Simulation summary

Task: estimate the optB88-vdW//rev-vdW-DF2 result for SiHF₂* → SiF₂* + H* on Rh(111) (remark: the same calculation in rev-vdW-DF2 missed its lab check; the saddle is mainly another motion than the bond's breaking).
Answer: reaction barrier measured from the adsorbed reactant 0.02 eV

Task: estimate the r2SCAN+rVV10 result for Si(111):Cl with one Cl on every top-layer Si atom, plus 3.5 adsorbed Cl per nm² (A = 1.15 nm² per surface cell) (remark: a rebuilt layer, which a real surface needn't reach).
Answer: no. of broken back bonds (whole cell) 3

Q: What does LAK with a full core hole on r2SCAN geometries give for an O atom (neighbours Zn at 1.93 Å (which has 4 O), Zn at 2.05 Å (4 O), In at 2.18 Å (6 O), In at 2.39 Å (6 O); 2.59 Å from the defect) at an O vacancy (charge 0; the missing O was bonded to 1 In, 1 Ga and 2 Zn; nearest metals Ga at 1.5 Å, Zn at 1.8 Å, In at 2.3 Å, Zn at 2.6 Å and Ga at 3.4 Å) in InGaZnO₄ quenched into the amorphous state at 270 K ps⁻¹ (1 eV line broadening, absolute energy scale set by the measured peak of ZnO) (remark: such values missed their lab check; a learned potential made the glass; the structure isn't a minimum in HSE06; includes a lasting rearrangement of the glass)?
A: The leading-edge position of the O K-edge XAS at σ_abs = 0.25 Mb is 531.15 eV, the normalized first moment of the O K-edge XAS spectrum over 528–548 eV is 538.42 eV, the X-ray absorption peak energy E_p (O K edge, 1st of 3 peaks) is 532.9 eV, the O K-edge absorption peak energy (2nd of 3 peaks) is 538.2 eV and the O K-edge absorption peak energy (3rd of 3 peaks) is 541.3 eV.

Task: estimate the r2SCAN ΔSCF result for a metal with a share of the trapped electrons at an O vacancy holding one H (charge -1; with two electrons trapped on metals) in amorphous ternary oxide containing indium and gallium in a mole ratio of 2 to 1 (remark: not checked against measurements; a learned potential made the glass; without the cell's charged background, about 0.2 eV higher per unit of positive charge; some sites may ionize in a larger cell; most sites are probably less stable than at charge +1).
Answer: ΔE_B(In 3d) relative to the In average in the defect-free film (mean of 5 sites where the atom is In) -0.31 eV, lower end of the range of In 3d binding-energy shifts ΔE_b at 5 In sites (zero at the In mean of the film without defects) -0.63 eV and maximum ΔE_B(In 3d) over 5 In-occupied sites, referenced to the mean for In in the defect-free film -0.12 eV

Q: What does ωB97M-V/SMD//B3LYP-D4 with 12 explicit outer waters give for the aqueous equilibrium [Ni(H2O)6]²⁺ + C7H5N2⁻ ⇌ [Ni(C7H5N2)(H2O)5]⁺ + H2O (ligand, in any protonation state: benzimidazole) (remark: this method missed its lab check; the method's mean absolute error on like measurements is 1.8 log units)?
A: The decadic logarithm of the complexation constant at 25 °C is 9.9 and the Δ_rG° at 25 °C is -56.2 kJ mol⁻¹.

Task: estimate the r2SCAN+rVV10 result for tetragonal (P42/nmc) HfO2 with Ce on 6.25% of the cation sites, with the dopants filling adjacent cation planes in turn, normal to the polar phase's b axis (stress-free, Hf30Ce2O64 cell).
Answer: volume per cation site 33.40 Å^3

Task: estimate the r2SCAN ΔSCF on r2SCAN+rVV10 geometries result for a surface O atom (bonded to 5 Al; 2.2 Å below the adsorbate-free surface's top heavy atom; one of 3 alike) beside the adsorbed product of the step SiMe3(NMe2) → SiMe3* + NMe2* on bare α-Al2O3(0001) (coverage 0.73 per nm²) (remark: its lab check passed, but had no case like this; the product may have lower forms).
Answer: O 1s core ionization energy (relative to the vacuum level of the surface with no adsorbate, calibrated using one experimental peak) 535.79 eV, XPS chemical shift of O 1s from the substrate component 0.45 eV, O 1s XPS shift due to initial-state effects, measured from the substrate's own peak 0.54 eV and final-state relaxation term in BE(O 1s) − BE(substrate O 1s) -0.09 eV

Task: estimate the r2SCAN+rVV10//PBE0-D3(BJ) result for the gas-phase reaction SiBrI3 → SiBrI + I2 (remark: not checked against measurements).
Answer: molar enthalpy of reaction at 298 K 288.0 kJ mol⁻¹

Q: What does r2SCAN+rVV10 with HSE06 band edges give for vanadium at the germanium position in alpha-germanium telluride (space group R3m) (Δμ_i = 0 for all elements, relative to the elemental phases) (remark: not checked against measurements)?
A: The midgap formation energy is -0.73 eV and the equilibrium charge state for a mid-gap Fermi level is 0.00 e.

Task: estimate the HSE06 ΔSCF on r2SCAN+rVV10 geometries result for a C atom (in C7H12HfN; bonded to 3 H and N; C-N 1.46 Å) of the adsorbed product of the step O-Hf(C5H5)(NMe2)2* + H2 → O-HfH(C5H5)(NMe2)* + HNMe2 (earlier: HfCp(NMe2)3 binds at O-H and loses NMe2 as HNMe2) on α-cristobalite SiO2(101) with 4.9 single silanols per nm² (coverage 0.61 per nm²) (remark: not checked against measurements; the product may have lower forms).
Answer: C 1s core-level shift (CLS) from the C site with 3 H and one N as bonded neighbors in gas-phase Hf(C5H5)(NMe2)3 0.65 eV

Task: estimate the r2SCAN on r2SCAN+rVV10 geometries result for a free-standing (110) film of 8 cation layers cut from monoclinic (P21/c) HfO2 (with 5 H2O taken up on each face per 38 Å² cell) (remark: not checked against measurements; some molecules are loosely bound and turn easily; sensitive to the arrangement of H).
Answer: absolute vacuum-level difference between the two surfaces 0.01 eV

Task: estimate the PBEsol on r2SCAN+rVV10 geometries result for TiO₂ in the rutile structure with Hf occupying 1 of the Ti sites in 8 formula units (pseudomorphic (101) film on SnO₂, P1 symmetry, referred to the ideal rutile axes) (remark: not checked against measurements; for one orientation of the dopants).
Answer: mean Z*_aa(Ti) 5.44 e, mean titanium dynamical effective charge along the b axis 5.37 e, ⟨Z*_cc⟩ of Ti 7.24 e, mean Z*_aa(Hf) 5.50 e, mean hafnium dynamical effective charge along the b axis 5.85 e and ⟨Z*_cc⟩ of Hf 7.12 e